Simulation summary

crystal & case & method & remark & result \\
\hline
a shorted capacitor of polar (Pca21) Hf0.5Zr0.5O2 (001) between W(110) electrodes & 8 cation planes thick, ordered alloy, bcc W strained to fit the film, abrupt single-domain model, polarization counted from cubic fluorite, with 1/2 O added for each outermost cation at its top interface, polarized toward the top interface & PBEsol on r²SCAN+rVV10 geometries & the same calculation in HSE06 missed its lab check & electron barrier Φ$_e$ at the interface with negative bound polarization charge 1.29 eV; E$_C$ − E$_F$ at the interface that the polarisation points towards 1.18 eV; Φ$_p$ (P pointing away from the interface) 2.75 eV; φ$_{Bp}$ at the interface where P points from the film into the electrode 2.87 eV \\
bare Ru(10-10) & reaction MoO2Cl2 → MoOCl2* + O*, 0.92 nm² cell & r²SCAN+rVV10 & not checked against measurements; r2SCAN+rVV10's magnetism here may be an artefact & adsorbed-product state energy with respect to the isolated reactants (with annealing of the surface) -4.32 eV \\